B1 PbS (001) surface, film 6.0 angstroms in thickness | PBE | VBM depth below vacuum: 4.49 eV; vs expt.: PbS (Fm-3m): ionisation energy = 5 eV (photoemission threshold)